First-principles data

formula & symmetry & functional & remark & result \\
\hline
CaNiRuGe$_{2}$ & I$\bar{4}$m2 & DFT (PBEsol) & - & C$_{33}$ 167.9 GPa; C$_{44}$ 62.40 GPa; Poisson's ratio from the Hill-averaged bulk and shear moduli 0.266; longitudinal sound velocity v$_{l}$ (polycrystalline) 5.319 km/s; transverse sound velocity v$_{t}$ of the polycrystalline aggregate 3.005 km/s; elastic Debye temperature θ$_{D}$ 388.5 K \\
WMo$_{4}$Rh$_{5}$ & P4/mmm & HSE06 hybrid DFT & - & C$_{33}$ 541.6 GPa; C$_{44}$ 206.7 GPa; Poisson's ratio from the Hill-averaged bulk and shear moduli 0.262 \\
In$_{5}$BN$_{3}$P$_{3}$ & P3m1 & DFT (PBEsol) & - & C$_{33}$ 217.5 GPa; C$_{44}$ 30.01 GPa; Poisson's ratio from the Hill-averaged bulk and shear moduli 0.333 \\
Li2BeGeSe4 & I-4 & DFT (PBEsol) & - & C$_{33}$ 50.98 GPa; C$_{44}$ 28.90 GPa; maximum phonon frequency at Γ (simulation cell) 497.4 1/cm; Poisson's ratio from the Hill-averaged bulk and shear moduli 0.313; longitudinal sound velocity v$_{l}$ (polycrystalline) 4.069 km/s; transverse sound velocity v$_{t}$ of the polycrystalline aggregate 2.125 km/s \\
Zr$_{4}$NiGa & I422 & DFT (PBEsol) & - & C$_{33}$ 145.1 GPa; C$_{44}$ 24.33 GPa; Poisson's ratio from the Hill-averaged bulk and shear moduli 0.409; longitudinal sound velocity v$_{l}$ (polycrystalline) 4.568 km/s; transverse sound velocity v$_{t}$ of the polycrystalline aggregate 1.788 km/s; elastic Debye temperature θ$_{D}$ 227.6 K \\
HfNb$_{7}$Al$_{2}$C$_{6}$ & P3m1 & DFT (PBEsol) & - & C$_{33}$ 363.8 GPa; C$_{44}$ 171.3 GPa; Poisson's ratio from the Hill-averaged bulk and shear moduli 0.214 \\
Ag4CuIn & P4/mmm & DFT (PBEsol) & - & C$_{33}$ 115.2 GPa; C$_{44}$ 39.79 GPa; Poisson's ratio from the Hill-averaged bulk and shear moduli 0.404; longitudinal sound velocity v$_{l}$ (polycrystalline) 3.663 km/s; transverse sound velocity v$_{t}$ of the polycrystalline aggregate 1.470 km/s; elastic Debye temperature θ$_{D}$ 194.1 K \\
Hf2Si & P-62m & HSE06 hybrid DFT & - & C$_{33}$ 210.3 GPa; C$_{44}$ 111.2 GPa; Poisson's ratio from the Hill-averaged bulk and shear moduli 0.232; longitudinal sound velocity v$_{l}$ (polycrystalline) 4.927 km/s; transverse sound velocity v$_{t}$ of the polycrystalline aggregate 2.911 km/s; elastic Debye temperature θ$_{D}$ 359.9 K \\
Sn$_{2}$PtS$_{3}$Se$_{3}$ & P3m1 & PBEsol+D3(BJ) & doubtful: it relaxed to a cell whose proportions differ from the given one's by over 8% & C$_{33}$ 47.82 GPa; C$_{44}$ 20.17 GPa; Poisson's ratio from the Hill-averaged bulk and shear moduli 0.285 \\
PdRhNi$_{2}$AsP & P4mm & DFT (PBEsol) & - & C$_{33}$ 361.8 GPa; C$_{44}$ 33.69 GPa; ΔH$_{mix}$ relative to Rh$_{2}$Ni$_{2}$AsP (P4mm) and Pd$_{2}$Ni$_{2}$AsP (P4mm) 9.254 meV per atom; Poisson's ratio from the Hill-averaged bulk and shear moduli 0.418 \\
Ta$_{4}$WMo & P4/mmm & DFT (PBEsol) & - & C$_{33}$ 340.0 GPa; C$_{44}$ 46.90 GPa; Poisson's ratio from the Hill-averaged bulk and shear moduli 0.381; longitudinal sound velocity v$_{l}$ (polycrystalline) 4.358 km/s; transverse sound velocity v$_{t}$ of the polycrystalline aggregate 1.911 km/s; elastic Debye temperature θ$_{D}$ 250.6 K \\
Sc$_{3}$AgIn$_{2}$ & P$\bar{3}$m1 & DFT (PBEsol) & - & C$_{33}$ 159.7 GPa; C$_{44}$ 26.63 GPa; Poisson's ratio from the Hill-averaged bulk and shear moduli 0.341; longitudinal sound velocity v$_{l}$ (polycrystalline) 4.366 km/s; transverse sound velocity v$_{t}$ of the polycrystalline aggregate 2.143 km/s; elastic Debye temperature θ$_{D}$ 259.7 K \\
ZrTiAg & P4/nmm & DFT (PBEsol) & - & C$_{33}$ 190.9 GPa; C$_{44}$ 55.82 GPa; Poisson's ratio from the Hill-averaged bulk and shear moduli 0.338; longitudinal sound velocity v$_{l}$ (polycrystalline) 4.891 km/s; transverse sound velocity v$_{t}$ of the polycrystalline aggregate 2.422 km/s; elastic Debye temperature θ$_{D}$ 306.2 K \\
Ti2MoNi & P4/mmm & DFT (PBEsol) & - & C$_{33}$ 289.7 GPa; C$_{44}$ 39.23 GPa; Poisson's ratio from the Hill-averaged bulk and shear moduli 0.369; longitudinal sound velocity v$_{l}$ (polycrystalline) 5.767 km/s; transverse sound velocity v$_{t}$ of the polycrystalline aggregate 2.626 km/s; elastic Debye temperature θ$_{D}$ 363.6 K \\
Sc$_{8}$CS$_{4}$ & R$\bar{3}$m & HSE12s & - & C$_{33}$ 174.9 GPa; C$_{44}$ 58.23 GPa; Poisson's ratio from the Hill-averaged bulk and shear moduli 0.247 \\
In$_{4}$PSb$_{3}$ & R3m & DFT (PBEsol) & - & C$_{33}$ 87.39 GPa; C$_{44}$ 19.50 GPa; Poisson's ratio from the Hill-averaged bulk and shear moduli 0.300; empirical Vickers hardness estimate 3.259 GPa; longitudinal sound velocity v$_{l}$ (polycrystalline) 3.699 km/s; transverse sound velocity v$_{t}$ of the polycrystalline aggregate 1.979 km/s \\
HfTe$_{4}$ & P4/mcc & DFT (PBEsol) & - & C$_{33}$ 54.79 GPa; C$_{44}$ 17.61 GPa; Poisson's ratio from the Hill-averaged bulk and shear moduli 0.176; longitudinal sound velocity v$_{l}$ (polycrystalline) 2.868 km/s; transverse sound velocity v$_{t}$ of the polycrystalline aggregate 1.798 km/s; elastic Debye temperature θ$_{D}$ 189.8 K \\
Pb$_{2}$CdS$_{2}$Se & I4/mmm & DFT (PBEsol) & - & C$_{33}$ 130.6 GPa; C$_{44}$ 12.13 GPa; Poisson's ratio from the Hill-averaged bulk and shear moduli 0.314 \\
VPd$_{2}$Au$_{2}$ & I4/mmm & DFT (PBEsol) & - & C$_{33}$ 251.0 GPa; C$_{44}$ 59.54 GPa; Poisson's ratio from the Hill-averaged bulk and shear moduli 0.369; longitudinal sound velocity v$_{l}$ (polycrystalline) 4.313 km/s; transverse sound velocity v$_{t}$ of the polycrystalline aggregate 1.967 km/s; elastic Debye temperature θ$_{D}$ 266.6 K \\
Pt3TeS4Se & R3 & rVV10 & - & C$_{33}$ 35.75 GPa; C$_{44}$ 27.16 GPa; Poisson's ratio from the Hill-averaged bulk and shear moduli 0.241 \\
ZrTi2V2N5 & I4/mmm & DFT (PBEsol) & - & C$_{33}$ 591.1 GPa; C$_{44}$ 135.8 GPa; Poisson's ratio from the Hill-averaged bulk and shear moduli 0.254; longitudinal sound velocity v$_{l}$ (polycrystalline) 9.188 km/s; transverse sound velocity v$_{t}$ of the polycrystalline aggregate 5.276 km/s; elastic Debye temperature θ$_{D}$ 821.5 K \\
Ti$_{2}$TaAlC$_{2}$ & P$\bar{3}$m1 & HSE06 hybrid DFT & - & C$_{33}$ 353.3 GPa; C$_{44}$ 153.7 GPa; Poisson's ratio from the Hill-averaged bulk and shear moduli 0.188 \\
Nb$_{4}$GaC$_{2}$P & P$\bar{6}$m2 & DFT (PBEsol) & - & C$_{33}$ 306.7 GPa; C$_{44}$ 171.1 GPa; Poisson's ratio from the Hill-averaged bulk and shear moduli 0.252; longitudinal sound velocity v$_{l}$ (polycrystalline) 7.063 km/s; transverse sound velocity v$_{t}$ of the polycrystalline aggregate 4.067 km/s; elastic Debye temperature θ$_{D}$ 560.8 K \\
Mg$_{2}$HgZnSe$_{4}$ & I$\bar{4}$2m & WC & - & C$_{33}$ 63.46 GPa; C$_{44}$ 21.29 GPa; Poisson's ratio from the Hill-averaged bulk and shear moduli 0.368; longitudinal sound velocity v$_{l}$ (polycrystalline) 3.879 km/s; transverse sound velocity v$_{t}$ of the polycrystalline aggregate 1.772 km/s; elastic Debye temperature θ$_{D}$ 200.3 K \\
VTaCSe$_{2}$ & P3m1 & rVV10 & - & C$_{33}$ 71.69 GPa; C$_{44}$ 17.23 GPa; Poisson's ratio from the Hill-averaged bulk and shear moduli 0.242 \\
IrPd$_{2}$AgO$_{6}$ & R3 & DFT (PBEsol) & - & C$_{33}$ 167.5 GPa; C$_{44}$ 11.39 GPa; Poisson's ratio from the Hill-averaged bulk and shear moduli 0.441; longitudinal sound velocity v$_{l}$ (polycrystalline) 4.682 km/s; transverse sound velocity v$_{t}$ of the polycrystalline aggregate 1.527 km/s; elastic Debye temperature θ$_{D}$ 228.5 K \\
Nb2WCrC2 & P4mm, no. 99 & DFT (PBEsol) & - & C$_{33}$ 533.6 GPa; C$_{44}$ 138.8 GPa; Poisson's ratio from the Hill-averaged bulk and shear moduli 0.263; longitudinal sound velocity v$_{l}$ (polycrystalline) 7.076 km/s; transverse sound velocity v$_{t}$ of the polycrystalline aggregate 4.011 km/s; elastic Debye temperature θ$_{D}$ 579.0 K \\
sodium diselenide & P6$_{3}$/mmc & r2SCAN meta-GGA & - & C$_{33}$ 48.78 GPa; C$_{44}$ 12.38 GPa; Poisson's ratio from the Hill-averaged bulk and shear moduli 0.266; longitudinal sound velocity v$_{l}$ (polycrystalline) 3.621 km/s; transverse sound velocity v$_{t}$ of the polycrystalline aggregate 2.046 km/s; elastic Debye temperature θ$_{D}$ 231.1 K \\
CrRu2Zn & P4/mmm & HSE06 hybrid DFT & - & C$_{33}$ 305.2 GPa; C$_{44}$ 128.6 GPa; Poisson's ratio from the Hill-averaged bulk and shear moduli 0.303 \\
Zr$_{3}$Ti$_{3}$CoSe$_{2}$ & P$\bar{6}$2m & DFT (PBEsol) & - & C$_{33}$ 231.6 GPa; C$_{44}$ 99.65 GPa; Poisson's ratio from the Hill-averaged bulk and shear moduli 0.268 \\
MoCuAl$_{4}$ & P4/mmm & DFT (PBEsol) & - & C$_{33}$ 158.7 GPa; C$_{44}$ 54.69 GPa; Poisson's ratio from the Hill-averaged bulk and shear moduli 0.379 \\
Zr3Pt2PdZn3 & P-62m & DFT (PBEsol) & - & C$_{33}$ 148.3 GPa; C$_{44}$ 70.76 GPa; Poisson's ratio from the Hill-averaged bulk and shear moduli 0.375; longitudinal sound velocity v$_{l}$ (polycrystalline) 4.453 km/s; transverse sound velocity v$_{t}$ of the polycrystalline aggregate 1.993 km/s; elastic Debye temperature θ$_{D}$ 260.6 K \\